Calculated properties

O vacancy near the interface of SiO₂ on polar GaN surfaces, 4.1 Å from the N-face GaN (000-1) interface (interface 2) into the amorphous SiO₂, bonded to 2 Si
functional: TASK
remark: one site in one model; a metastable level in HSE06; the same calculation in HSE06 missed its lab check
transition level above valence band of GaN (+2/+1): 0.97 eV
transition level above valence band of GaN (+1/0): 0.51 eV

near-interface interstitial H atom in the Al₂O₃-on-GaN(0001) stack, interface 1: amorphous Al₂O₃ on the (0001) Ga-terminated face of GaN, site 3.7 Å into the Al₂O₃, bonded to 1 O at q = +1, to 2 Al at q = -1
functional: TASK
remark: one site in one model; its depth differs with its charge; the same calculation in HSE06 missed its lab check
transition level above valence band of GaN (+1/-1): 2.34 eV

vacant N site close to the coherent, pseudomorphic Al₀.₂₅Ga₀.₇₅N/GaN(0001) interface, 3.6-Å depth in GaN relative to interface 2, (000-1) (N-polar) GaN face adjoining Al₀.₂₅Ga₀.₇₅N, bonded to 4 Ga atoms
functional: TASK
remark: one site in one model; a metastable level in HSE06; the same calculation in HSE06 missed its lab check
transition level above valence band of GaN (+3/+2): 0.06 eV

N DB with two Si back bonds and one Ga back bond near the Si₃N₄/GaN interfaces on the polar faces, 1.1 Å from the Ga-face GaN (0001) interface (interface 1) into the amorphous Si₃N₄
functional: HISS
remark: one site in one model; the same calculation in HSE06 missed its lab check
transition level above valence band of GaN (+1/0): 1.57 eV
transition level above valence band of GaN (0/-1): 1.92 eV